Calculated properties

| Formula | Case | Functional | Remark | Energy of the substitutional Mo above the most stable state of Mo there [eV] | Energy of the pair of substitutional Mo and a vacancy on Ru sites above the most stable state of Mo there [eV] |
|---|---|---|---|---|---|
| Mo diffusion along the coincidence interface of Ru(0001) with Si-terminated 3C-SiC(111) | 4:3 coincidence cell, rotation angle 30°, SiC strained by 1.4% and 1.4% | DFT (r2SCAN) | this method missed its lab check; an idealized interface | 0.00 | 2.00 |